Calculated properties

[r²SCAN+rVV10] monoclinic ordered Cd0.625Hg0.375Se0.5Te0.5 in #6: calculated E_gap (HOMO-LUMO) = 0.151 eV
[MS-PBEl] orthorhombic ScCuHfS4 in #74: calculated E_gap (HOMO-LUMO) = 0.068 eV
[LDA] stannite copper zinc germanium selenide in #121, Pt(Zn), 1 in every 4 substituted: calculated E_gap (HOMO-LUMO) = 0.000 eV
[optB88-vdW] cassiterite (tin dioxide), Au(Sn), 12.5% Au-doped: calculated E_gap (HOMO-LUMO) = 0.000 eV
[HSE06] K2Li2ThS4 in C2/m, Ba substituting for K, 1 in 8: calculated E_gap (HOMO-LUMO) = 0.000 eV
[HISS] tetragonal KMoPO5Cl in #129: calculated E_gap (HOMO-LUMO) = 3.653 eV
[HSE06] triclinic ordered In0.5Ga0.5P0.75Sb0.25 in #1, neutral In(P) (next to 1 Ga and 3 In), 32-site supercell: calculated E_gap (HOMO-LUMO) = 0.233 eV
[PBEsol] Ga4NPAs2 in P-4m2, Si substituting for As, 1 in 8: calculated E_gap (HOMO-LUMO) = 0.000 eV
[HSE06+D3(BJ)] ZrTiSn2Se8 in P3m1, neutral Sn vacancy (site 2 of 2), 48-atom cell (remark: doubtful: the moment doesn't fit the electron count, so bands are partly filled on this k-mesh): calculated E_gap (HOMO-LUMO) = 0.000 eV, net spin magnetization integrated over the cell = 1.5 μ_B, largest local magnetic moment (spin contribution) = 0.453 μ_B
[PBEsol] tetragonal tantalum arsenide (TaAs) in #109, Zr(Ta), 1 in every 18 substituted: calculated E_gap (HOMO-LUMO) = 0.000 eV
[HSE06] rhombohedral Sb4Te3 in #166, Cd(Sb) (3-fold site), 1 in every 16 substituted: calculated E_gap (HOMO-LUMO) = 0.000 eV
[PBEsol] WMn2Si in P4/mmm, Ga substituting for Si, 1 in 8: calculated E_gap (HOMO-LUMO) = 0.000 eV